LaAlS2 (space group Pmn21)
functional: HSE
calculated E_gap: 1.8 eV

Li2BrClF8 (space group P-4)
functional: r²SCAN+D3(BJ)-ATM
remark: doubtful: it relaxed to a cell whose proportions differ from the given one's by over 8%
calculated E_gap: 3.7 eV

GaAl3SeTe5 (space group Pm), on the lattice of GaSb3SeTe5
functional: rVV10
remark: doubtful: the gap is so narrow that the bands may be crossed or inverted
calculated E_gap: 0.1 eV

Sn4Zn2S3Se3 (space group P3m1)
functional: r²SCAN+SOC
calculated E_gap: 0.3 eV

Sn4PbSeTe4 (space group R3m)
functional: r²SCAN
calculated E_gap: 0.4 eV

Sn6SSeTe4 (space group P3m1), on the lattice of Ge6SSeTe4
functional: HISS
calculated E_gap: 0.0 eV

H2HgF4 (space group C2/m), at 3 GPa
functional: HSE06+D3
remark: doubtful: two programs disagree under rVV10
calculated E_gap: 4.3 eV

TiVS4 (space group P2/m)
functional: PBEsol+SOC
calculated E_gap: 0.0 eV

MgLa2TiO6 (space group R-3)
functional: DFT-LDA
calculated E_gap: 3.4 eV

Ti2PdSb3 (space group P-4m2)
functional: AM05
calculated E_gap: 0.0 eV

ZrSnO4 (space group I-4m2)
functional: AK13
calculated E_gap: 4.4 eV

RuPdP (space group F-43m)
functional: HSE
calculated E_gap: 0.0 eV